Calculated properties

Task: estimate the PBEsol result for Mg$_{2}$ScTaO$_{6}$ in R3.
Answer: effective mass of electrons 1.72 mₑ

Task: estimate the r2SCAN result for Ca$_{2}$Ni$_{2}$GaSn$_{3}$ in Cm (at 0.5 GPa).
Answer: density of electronic states g(E) within roughly 0.2 eV on either side of the Fermi level 0.340 states/eV per atom